* loss of NH2 from gas-phase WF4(NH2)⁺ to form WF4⁺: ωB97M-V//ωB97X-D3(BJ) (remark: not checked against measurements) dissociation energy at 0 K 4.02 eV
* the gas-phase dissociation AlCl3(PMe3)⁻ (in loosely held pieces) → AlCl2(PMe3)⁻ + Cl: ωB97M-V//ωB97X-D3(BJ) (remark: not checked against measurements; the ion is at best metastable; a dipole-bound anion wouldn't show in this basis) dissociation energy at 0 K 3.92 eV
* loss of neutral SiH3 from Si(SiH3)F2⁻ to form SiF2⁻ in the gas phase: ωB97M-V//ωB97X-D3(BJ) (remark: not checked against measurements) dissociation energy at 0 K 2.90 eV
* TiH2⁻ formation by gas-phase elimination of atomic Cl from TiH2Cl⁻: ωB97M-V//ωB97X-D3(BJ) (remark: not checked against measurements; a ground state's spin is unsure) dissociation energy at 0 K 5.72 eV
* SiOCl(OH)⁺ → OH⁺ + SiOCl (gas phase): ωB97M-V//ωB97X-D3(BJ) (remark: not checked against measurements) dissociation energy at 0 K 7.74 eV
* gas-phase dissociation TiCl(NMe2)2⁺ → Ti(NMe2)2 + Cl⁺: ωB97M-V//ωB97X-D3(BJ) (remark: not checked against measurements) dissociation energy at 0 K 11.47 eV
* gas-phase dissociation AlMeBr2⁺ → AlBr2⁺ + CH3: ωB97M-V//ωB97X-D3(BJ) (remark: not checked against measurements) dissociation energy at 0 K 1.07 eV
* the gas-phase dissociation HfF4(C2H4)⁻ → HfF3(C2H4)⁻ + F: ωB97M-V//ωB97X-D3(BJ) (remark: not checked against measurements) dissociation energy at 0 K 5.39 eV
* gas-phase dissociation SnMe3(SiH3)⁻ → SnMe3 + SiH3⁻: ωB97M-V//ωB97X-D3(BJ) (remark: not checked against measurements; the ion is at best metastable) dissociation energy at 0 K 1.16 eV
* gas-phase dissociation RhCp(CO)(PH3)⁻ → RhCp(PH3)⁻ + CO: ωB97M-V//ωB97X-D3(BJ) (remark: not checked against measurements; far from the other functionals) dissociation energy at 0 K 1.46 eV
* gas-phase dissociation MoCpH2⁻ → MoH2⁻ + Cp: ωB97M-V//ωB97X-D3(BJ) (remark: not checked against measurements) dissociation energy at 0 K 3.59 eV
* gas-phase dissociation GaH(OtBu)⁺ → GaH⁺ + OtBu: ωB97M-V//ωB97X-D3(BJ) (remark: not checked against measurements) dissociation energy at 0 K 4.09 eV
* gas-phase dissociation PH(CF3)⁺ (rearranged) → PH + CF3⁺: ωB97M-V//ωB97X-D3(BJ) (remark: not checked against measurements) dissociation energy at 0 K 3.62 eV
* loss of NCO from gas-phase Sn(NCO)4⁺ to form Sn(NCO)3⁺: ωB97M-V//ωB97X-D3(BJ) (remark: not checked against measurements) dissociation energy at 0 K 1.26 eV
* gas-phase dissociation SbHMe2⁺ → SbHMe + CH3⁺: ωB97M-V//ωB97X-D3(BJ) (remark: not checked against measurements) dissociation energy at 0 K 3.97 eV
* the gas-phase dissociation HfCl3(O2CH)⁻ → HfCl2(O2CH)⁻ + Cl: ωB97M-V//ωB97X-D3(BJ) (remark: not checked against measurements) dissociation energy at 0 K 5.02 eV